First-principles data

## hafnium niobium nitride HfNb$_{2}$N$_{3}$ [P$\bar{3}$m1]
rSCAN results
computed band gap: 0.00 eV

## beta-cristobalite silicon(IV) oxide [Fd$\bar{3}$m], (111) in-plane biaxial strain of +0.5%
mBJ results
computed band gap: 8.85 eV
expt.: unstrained SiO2 (phase not stated): band gap = 9.0 eV (indirect)